First-principles data

- orthorhombic ordered W0.5Mo0.5(010) surface (space group Cmmm), 6.7 Å film: rev-vdW-DF2 surface energy 3.4 J/m²
- triclinic ordered Ge0.3Si0.7 (space group P1), neutral Ge vacancy defect (site 3 of 3), 30-atom cell: PBEsol mean outward shift of the defect site's first shell of neighbours -0.395 Å, largest shift of a host atom 0.502 Å
- orthorhombic HfTa2Ge6 (space group C222): r²SCAN lattice constant a 5.013 Å, lattice constant b 8.642 Å, lattice constant c 6.830 Å, density 10.96 g/cm³, mean distance to the nearest neighbour 2.676 Å, shortest distance between two atoms 2.653 Å
- monoclinic ordered Mg0.6Zn0.4O (space group C2/m): PBEsol electron effective mass 0.28 electron masses
- rutile-type SiO2(110) surface, 8.9 Å film: rVV10 (remark: doubtful: it includes the strain energy of another functional's geometry) surface energy 1.5 J/m²; vs experiment: SiO2 (amorphous): mean surface energy 0.27 J/m² (surface enthalpy)
- tetragonal ordered Ge0.75Si0.25 (space group P-4m2), Si-site In, 1 in 8: PBE (remark: doubtful) substitution energy 0.5 eV
- Rh2Bi (space group Fm-3m), Pb substituting for Bi, 1 in 8: LDA density of states within about 0.4 eV of the Fermi level 0.634 states/eV per atom
- tetragonal ordered Sc0.5In0.5N(110) surface (space group P4/mmm), 9.1 Å film: PBEsol electron affinity 3.8 eV